Computed values

compound, space group, system, functional, remark, result
LaAuSb, P63/mmc, -, r²SCAN, -, calculated energy gap 0.00 eV
IrNi5, C2/m, uniaxial [001] strain of +0.8%, GGA-PBEsol, -, longest Ir–X distance (X = first-shell neighbor) 2.523 Å; strain averaged over the two transverse directions -0.240 %
6H-SiC, P63mc, "[11-20], [1-100] shear strain component = +3.6%", EDIP (force field), -, strain energy per atom 6.402 meV per atom; stress in shear 5.448 GPa
ZnGa2O4 spinel, -, ε_biax = +1% in the (001) plane, M08-HX, -, calculated Eg (direct) 8.077 eV
Hf3Sn, Cmcm, -, vdW-DF3-opt1, -, "near-Fermi-level density of states (DOS, window half-width ≈ 0.2 eV) 0.734 states/eV per atom"
Pb4HgS3Se2, I4/mmm, -, MACE-MPA-0 (machine-learned potential), -, lowest Γ-point phonon frequency excluding acoustic modes (imaginary reported as negative) -61.64 cm^-1
SnTaO3, C2, ε_biax = +0.8% in the (100) plane, r²SCAN, -, a-axis length 5.294 Å; b 9.259 Å; lattice parameter c 7.111 Å; density ρ 6.824 g/cm^3; average nearest-neighbor distance 2.037 Å; min. Ta–1NN distance 1.933 Å
HfGeSeTe3, Cmc21, -, rMGGAC, -, calculated energy gap 0.89 eV
BeZn3Se4, I-42m, -, TASK, -, calculated energy gap 3.56 eV
CoNi7B4, Amm2, uniaxial [001] strain of +2%, GGA-PBEsol, -, volume 8.5 Å^3/atom
MgIrAgIn, P-43m, -, MACE-MPA-0 (machine-learned potential), -, B0 105 GPa
ScPd2Ga4, R-3m, -, MACE-MPA-0 (machine-learned potential), -, volume 17.2 Å^3/atom
TiVCr, Imma, lattice parameters set to TiTaCr values, r²SCAN, -, average nearest-neighbor distance 2.619 Å; ⟨d⟩ from the V site to its 16 NNs 3.001 Å
SrCuPb, P63/mmc, lattice parameters set to SrCuGe values, HSE, -, "near-Fermi-level density of states (DOS, window half-width ≈ 0.2 eV) 0.339 states/eV per atom"
BaMn2PAs, I4mm, -, TM, -, magnetic moment 0.65 μ_B/atom
FeNi2Al4, I4/mmm, -, MACE-MPA-0 (machine-learned potential), without LO-TO splitting, top zone-centre optical mode 379 cm^-1